Calculated properties

crystal	case	functional	remark	energy of the transition state relative to the gas-phase reactant [eV]
dissociation of adsorbed N₂H₄ into 2 adsorbed NH₂ on Ru(0001) at a Cp precoverage of 1.9 nm⁻²	1.59 nm² cell	rev-vdW-DF2	this method missed its lab check on clean surfaces' barriers; any barrier to entering the layer is left out	-0.96
Si₂H₆* → SiH₃SiH₂* + H* on acac-precovered Rh(111) (1.9 acac/nm²)	1.57 nm² cell, acac: acetylacetonate	rev-vdW-DF2	this method missed its lab check on clean surfaces' barriers; any barrier to entering the layer is left out; the saddle is mainly another motion than the bond's breaking	0.15